Task: estimate the harmonic transition-state theory on optB88-vdW//rev-vdW-DF2 result for the decomposition of surface-bound HCOOH to surface-bound HCOO and H on Mo(110) with 4.5 coadsorbed N(CH3)2 per nm² (A = 1.12 nm²) (remark: the same calculation in rev-vdW-DF2 missed its lab check on clean surfaces' barriers; the layer rearranges into a higher form than its reference, and a lower one may exist; an adsorbed state may be short-lived; the barrier may be too high, as the path starts above the reactants' lowest state).
Answer: log10 of the reverse rate constant in s⁻¹ at 300 °C, per site at unit coverages 0.6

Task: estimate the rev-vdW-DF2 result for the reaction Al(CH3CH(CH2)CH3)3* → Al(CH3CH(CH2)CH3)2* + CH3CH(CH2)CH3* on Al/Ni-terminated NiAl(110) precovered with 1.2 iPr-amd per nm² (1.64 nm² cell, iPr-amd: N,N'-diisopropylacetamidinate) (remark: this method missed its lab check on clean surfaces' barriers; getting through the layer probably has a higher barrier).
Answer: TS energy vs. gas-phase reactant -0.24 eV

Q: What does binary-encounter-Bethe (BEB) theory on G0W0 levels//ωB97X-D3(BJ) give for gaseous SbCl2(SH) (name: dichloro(sulfanyl)antimony) (remark: this method missed its lab check)?
A: The peak value of the total electron ionisation cross-section Q_ion is 15.6 Å².

Task: estimate the r2SCAN+rVV10 result for a surface Si atom (bonded to Si and 4 Ti, and to C of the adsorbate; 0.1 Å above the adsorbate-free surface's top heavy atom) beside intact adsorbed RuCp2 on bare C54-phase TiSi2(001) (areal coverage of 0.64 per square nanometer) (remark: the thin slab distorts; the surface is metastable, as it has a lower form; partly dissociated, with a bond stretched by over 18%; a bond of the surface opens).
Answer: d(Si–Si) 2.51 Å, min. Si-Ti bond distance 2.63 Å, longest Si-Ti bond distance 2.96 Å and length of the Si-C bond to the adsorbed species 1.97 Å

Task: estimate the r2SCAN meta-GGA result for an O atom (bonded to 1 In and 3 Zn; 2.81 Å from the defect) at an O vacancy with one H 3.0 Å away (charge -1; as H on metal; the missing O was bonded to 1 In and 3 Zn; the metals nearest to the vacant site are Zn at 1.4 Å, Zn at 1.5 Å, In at 2.1 Å, Zn at 2.5 Å and Zn at 3.2 Å) in amorphous In-Zn-O with In:Zn = 1:3 (remark: not checked against measurements; a learned potential made the glass; it may ionize in a larger cell; metals trap two of the electrons, and in HSE06 such forms are almost never as stable as charge +1; without the cell's charged background, about 0.2 eV higher per unit of positive charge; with the core hole its sign may differ).
Answer: initial-state O 1s core-level shift (CLS) from the mean O binding energy in the defect-free film 0.18 eV and defect-induced initial-state shift in the O 1s binding energy of the same atom 0.04 eV

Q: What does r2SCAN-D4/SMD//B3LYP-D4 give for the aqueous cleavage of the Ti-O bond of Ti(OH)3-OTi(OH)3 (a cluster model of TiO2) by NH3 (3 further explicit waters, etchant at 1 mol/L, a path on which the metal first binds the new group) (remark: this method missed its lab check; B3LYP-D4 and ωB97M-V disagree, so the saddle may be misplaced; the metal has fewer neighbors than in many solids, so may react far more easily than its film; the metal may hold too few waters; ωB97M-V's barriers on metals are below measured ones; forms with a further bridge, which can be much lower, were left out)?
A: The common logarithm of the transition-state theory (TST) rate per bond per second in 1 molar etchant at 25 °C is 2.6.

Task: estimate the r2SCAN meta-GGA result for P substituting for Si at the (101) twin boundary in MnP-type NiSi (0.99 solute atoms per nm²) (remark: not checked against measurements; a lower structure may exist).
Answer: E_seg (best site, relative to the matching site in bulk NiSi, negative if bound) -0.20 eV

Q: What does r2SCAN meta-GGA give for an O atom (bonded to 3 Ga and 1 Zn; 3.98 Å from the defect) at an O vacancy holding two H (charge 0; as two H on metals; the missing O was bonded to 3 Ga; nearest metals Ga at 1.7 Å, Ga at 1.9 Å, Ga at 2.3 Å, Ga at 3.3 Å and Ga at 3.4 Å) in amorphous Ga-Zn-O with Ga:Zn = 5:1 (remark: such values missed their lab check; a learned potential made the glass)?
A: The ¹⁷O C_Q is -3.24 MHz and the asymmetry ηQ of the quadrupole coupling tensor is 0.65.

Task: estimate the rev-vdW-DF2 result for the band of the S-H stretch of weakly hydrogen-bonded SH bonded to three Zn (one mode per cell) at the reacting site after the step S-H* + HfCl4 → S-HfCl3* + HCl on zinc-blende ZnS(110), with one H2S for each top Zn, a third of them split into SH and H (1.2 nm² cell) (remark: the product may have lower forms).
Answer: average length of the stretching bonds 1.380 Å

Q: What does r2SCAN+rVV10//rev-vdW-DF2 give for H adatom on H-precovered (16.1 per nm²), Al-terminated RuAl(100) (A = 1.61 nm²) (remark: the same calculation in rev-vdW-DF2 missed its lab check on clean surfaces; the layer rearranges into a higher form than its reference, and a lower one may exist; the clean surface's cell may differ in width)?
A: The ΔE_ads relative to the clean surface (positive = weaker adsorption) is -0.09 eV.

Q: What does transition-state theory on rev-vdW-DF2//r2SCAN+rVV10 give for the reaction C(CH3)3* → H* + CH2C(CH3)2(g) (β-hydride elimination; the group's β H atom goes to a surface Ga atom that is two bonds from its site) at the two atoms of one dimer (Ga-C(CH3)3 and bare As) on otherwise clean GaAs(001) c(4x4)α (at the center dimer of a dimer block, 1.28 nm² supercell) (remark: not checked against measurements)?
A: The log10 of the rate constant in s⁻¹ at 400 °C is 1.1, the log10 of the rate constant in s⁻¹ at 550 °C is 3.3 and the log10 of the rate constant in s⁻¹ at 700 °C is 4.9.

Q: What does HSE06 hybrid DFT give for Si-site B complexed with H in the vicinity of the Si(001)–HfO2 interface (8.6 Å into the silicon from its upper (001) interface with HfO2 (interface 1)) (remark: one site in one model; shallow levels aren't counted)?
A: The stable charge state throughout the Si band gap is 0.00 e.

Q: What does r2SCAN meta-GGA give for an O atom (bonded to 4 In; 2.73 Å from the defect) at an O vacancy holding one H (charge -1; as H on metal; the missing O was bonded to 3 In; nearest metals In at 1.7 Å, In at 1.9 Å, In at 2.2 Å, In at 3.3 Å and In at 3.7 Å) in amorphous In2O3 (remark: such values missed their lab check; a learned potential made the glass; the structure isn't a minimum in HSE06; it may ionize in a larger cell; metals trap two of the electrons, and in HSE06 such forms are almost never as stable as charge +1)?
A: The ¹⁷O C_Q is 2.33 MHz and the asymmetry ηQ of the quadrupole coupling tensor is 0.51.

Q: What does r2SCAN meta-GGA give for C substituting for Si at the coincidence interface of tetragonal MoSi2(110) with O-terminated α-quartz SiO2(0001) (one solute atom per 1.59 nm², matched at 9:7 surface cells, rotated by 19°, SiO2 strained by 4.4% and 4%) (remark: this method missed its lab check; an idealized interface, with no sites tried inside the SiO2; the partner has distorted; the conductor would break within itself first; the fracture surfaces are metastable; the bare oxygen-rich face may have a lower form)?
A: The change in ideal work of separation per segregant atom, Rice-Wang thermodynamic model, segregant on the MoSi2 fracture surface (negative if embrittling) is -1.50 eV and the change in Griffith work of interfacial separation due to the solute, per unit area, solute on the MoSi2 free surface after cleavage is -0.15 J m⁻².

Task: estimate the r2SCAN with semicore states result for an O atom (bonded to 1 In and 2 Ga at 1.85 to 2.18 Å) in amorphous In-Ga-Zn oxide (In:Ga:Zn = 1:4:1) (defect-free, quenched sample 3) (remark: such values missed their lab check; a learned potential made the glass).
Answer: ¹⁷O C_Q 6.36 MHz

Q: What does HISS give for F on O's site in amorphous In-Ga oxide (In:Ga = 1:2) (remark: a learned potential made the glass; not checked against measurements)?
A: The standard deviation over sites of the Fermi level, counted upwards from the conduction band minimum, at which the ion takes two electrons and parts into a neutral O vacancy and a distant ion (charge +1) is 0.27 eV.